When ZnCo2Te4 (Fd-3m) is calculated with LDA, the near-Fermi-level density of states (DOS, window half-width ≈ 0.4 eV) is 0.566 states/eV per atom.